Formula; Space group; System; Method; Largest lasting moment of a d shell in the paramagnet [μB]; Largest instantaneous moment of a d shell [μB]; Mass enhancement of the quasiparticles
orthorhombic CrPt; No. 51; ε_biax = -3% in the (001) plane; PBEsol+DMFT; 1.911; 2.800; 3.150
tetragonal Co2Ag3Al3; No. 123; at 5 GPa; PBEsol+DMFT; 0.350; 1.364; 1.625